HSE06+D3(BJ) run on triclinic C3H6Cl6Si3 (P-1) finished: minimum optical phonon frequency ω_min at the Γ point (imaginary modes negative) = 35.93 cm^-1
PET-OMat-S (machine-learned potential) run on hexagonal BaYSi4 (P6/mmm) finished: minimum optical phonon frequency ω_min at the Γ point (imaginary modes negative) = -88.26 cm^-1
PET-OMat-S (machine-learned potential) run on BaSr4Sc (Amm2) finished: minimum optical phonon frequency ω_min at the Γ point (imaginary modes negative) = 41.81 cm^-1
PET-OMat-S (machine-learned potential) run on Mg4Hg3S6Se (R3m) finished: minimum optical phonon frequency ω_min at the Γ point (imaginary modes negative) = 18.39 cm^-1